Simulation summary

r2SCAN+D3(BJ) gives neutral niobium on the molybdenum site in MoNbS4 (P-6m2) (-1.2% biaxial strain in the (0001) plane, 24-atom supercell) (remark: doubtful) a DOS near E_F (about ±0.4 eV) of 0.471 states/eV per atom.

PBE gives carbon substituting for germanium (site 2 of 6) in SnSiGe2 (Pm) (1 out of 12) a DOS near E_F (about ±0.4 eV) of 0.093 states/eV per atom.

AM05 gives PtCuAl4 (R-3m) a DOS near E_F (about ±0.4 eV) of 0.349 states/eV per atom.

LAK predicts that LuScAsP (I-4m2) has a DOS near E_F (about ±0.4 eV) of 0.087 states/eV per atom.

rev-vdW-DF2 predicts that a neutral F interstitial in TiMoTe4 (P-6m2) (under +1.5% of biaxial strain in the (0001) plane, 24-atom cell) has a DOS near E_F (about ±0.4 eV) of 0.413 states/eV per atom.

PBEsol predicts that a neutral O interstitial in HfTiB2 (P21/m) (32-atom cell) has a DOS near E_F (about ±0.4 eV) of 0.469 states/eV per atom.

PBE gives mercury substituting for aluminum (site 1 of 4) in Al4HfZrC5 (Cm) (1 out of 12) a DOS near E_F (about ±0.4 eV) of 0.206 states/eV per atom.

PBE+D3(BJ) predicts that F substituting for O (next to 3 W) in WVO4 (P-6m2) (1 in 16) (remark: doubtful) has a DOS near E_F (about ±0.4 eV) of 0.429 states/eV per atom and a spin polarization near the Fermi level of -14.80 %.

MS2 predicts that silicon carbide (Ama2) has a DOS near E_F (about ±0.4 eV) of 0.167 states/eV per atom.

LDA predicts that phosphorus substituting for carbon (site 1 of 4) in GeSi2C2Sn (P3m1) (1 out of 12) has a DOS near E_F (about ±0.4 eV) of 0.149 states/eV per atom.

PBEsol gives TiW2NbSi4 (Pmm2) a DOS near E_F (about ±0.4 eV) of 0.483 states/eV per atom.

r2SCAN gives a neutral silicon vacancy defect (site 3 of 5) in Co3Ni2Si10 (C2/m) (simulation box of 45 atoms) a DOS near E_F (about ±0.4 eV) of 0.273 states/eV per atom.

PBEsol gives arsenic substituting for silicon in A15 trivanadium silicide (25% As-doped) (remark: doubtful) a DOS near E_F (about ±0.4 eV) of 1.062 states/eV per atom.

PBEsol predicts that HfTh3Pd12 (P-3m1) has a DOS near E_F (about ±0.4 eV) of 0.222 states/eV per atom and an E_mix (ref. ThPd3 and HfPd3, both P63/mmc) of 6.778 meV per atom.

PBE predicts that MnBi (P63/mmc) has a DOS near E_F (about ±0.4 eV) of 0.530 states/eV per atom, a spin polarization near the Fermi level of -6.98 % and a largest single-site spin moment (m_max) of 3.414 μ_B. In the lab, MnBi (P63/mmc) shows an ordered moment of 3.8 μB (powder, for Mn, 293 K, form factor extrapolated to H = 0, neutron diffraction).

PBE predicts that Ti3CoNi2GeSi2 (Pm) has a DOS near E_F (about ±0.4 eV) of 0.769 states/eV per atom and an E_mix (ref. Ti3Co3GeSi2 and Ti3Ni3GeSi2, both P-6) of 4.001 meV per atom.

r2SCAN predicts that In6N5P (P3m1) has a DOS near E_F (about ±0.4 eV) of 0.056 states/eV per atom.

PBE predicts that nickel cobalt sulfide (I41/amd) has a DOS near E_F (about ±0.4 eV) of 0.574 states/eV per atom.

vdW-DF2 predicts that MoVS4 (P-6m2) has a DOS near E_F (about ±0.4 eV) of 0.263 states/eV per atom, a spin polarization near the Fermi level of -23.33 % and a largest single-site spin moment (m_max) of 0.749 μ_B.

BLYP predicts that gallium substituting for copper in a sheet of SnCuO2 (25% Ga-doped) (remark: doubtful: the average over energy may be far from the value at the Fermi level itself, and can even change the other way) has a DOS near E_F (about ±0.4 eV) of 0.191 states/eV per atom.

rev-vdW-DF2 gives NbWMo2S8 (P3m1) a DOS near E_F (about ±0.4 eV) of 0.186 states/eV per atom.

rev-vdW-DF2 gives Ga substituting for Cd (next to 6 Se) in Sn2Cd2SSe3 (Pm) (12.5% Ga) a DOS near E_F (about ±0.4 eV) of 0.174 states/eV per atom.

rSCAN predicts that platinum (Fm-3m) has a DOS near E_F (about ±0.4 eV) of 1.406 states/eV per atom.

optB88-vdW gives Sn substituting for Al (next to 2 Al, 4 Cu and 4 Ru) in RuCuAl3 (I4mm) (1 in 15) (remark: doubtful) a DOS near E_F (about ±0.4 eV) of 0.353 states/eV per atom.